Simulation summary

r2SCAN meta-GGA gives Sc₂TaMn₅B₂ (P4/mbm) a formation energy per atom of -0.26 eV per atom.
r2SCAN+rVV10 gives NH₄BH₄ (Pma2) a m*_DOS (electrons) of 0.55 m₀, an effective DOS Nc (T = 300 K) of 1e+19 cm⁻³, an energy separation to the next conduction band of 1.53 eV, a valence-band hole effective mass of 1.5 m₀, a valence-band density-of-states effective mass of 5.3 m₀ and an effective valence band density of states (300 K) of 3.1e+20 cm⁻³.
r2SCAN+rVV10 predicts that RbKTe (Pnma) has a number of 5p electrons per tellurium atom in filled states of 5.4 and a Te 5p-band center vs. VBM (occupied states) of -0.41 eV.
r2SCAN meta-GGA predicts that YHf₂Ga₂ (P4/mbm) has a reflectivity (450 nm) of 40 %, a reflectivity (550 nm) of 42 %, a reflectivity (633 nm) of 46 % and a reflectivity (650 nm) of 47 %.
HSE06 hybrid DFT predicts that Cr₃Cl₅F (Cmmm) has a max. abs. magnetic moment per Cr atom (within atomic spheres) of 3.45 μB.
r2SCAN meta-GGA gives Mo12PtSi3 (Pmmm) an imaginary part of the dielectric constant due to interband transitions at 0.5 eV of 116, an imaginary part of the dielectric constant due to interband transitions at 0.75 eV of 68, an imaginary part of the dielectric constant due to interband transitions at 1 eV of 52, an imaginary part of the dielectric constant due to interband transitions at 1.25 eV of 45, an imaginary part of the dielectric constant due to interband transitions at 1.5 eV of 45 and an imaginary part of the dielectric constant due to interband transitions at 2 eV of 36.
r2SCAN+rVV10 gives NaOsCl₅ (C2/c) a calculated minimum direct band gap of 0.75 eV and a calculated SOC-corrected band gap of 0.74 eV.
r2SCAN meta-GGA predicts that Sr₃Pt₂Si₄ (C2/m) has an elastic tensor component C44 of 45.9 GPa, an elastic tensor component C55 of 63.5 GPa, an elastic tensor component C66 of 43.3 GPa, an elastic tensor component C15 of -10.1 GPa, an elastic tensor component C25 of -20.0 GPa and an elastic tensor component C35 of -28.2 GPa.
r2SCAN+rVV10 gives Ga2(SO4)(TeO3)(OH)2 (P21/m) a conduction-band effective mass of 3.30 m₀.
r2SCAN+rVV10 gives BaAgPuTe3 (Cmcm) a conduction-band effective mass of 7.30 m₀.
r2SCAN meta-GGA gives CaUS3 (Pnma) a formation energy per atom of -2.04 eV per atom.
r2SCAN meta-GGA gives SrLa₃Co (Cmmm) an average volume per atom of 36.8 Å3/atom.